First-principles data

| formula | symmetry | method | elastic constant C11 [GPa] | elastic constant C12 [GPa] | elastic constant C13 [GPa] | elastic constant C22 [GPa] | elastic constant C23 [GPa] | elastic constant C33 [GPa] |
|---|---|---|---|---|---|---|---|---|
| Sr₃AgAl₄ | Pmmn | DFT (r2SCAN) | 70.9 | 23.7 | 31.0 | 52.8 | 15.6 | 79.5 |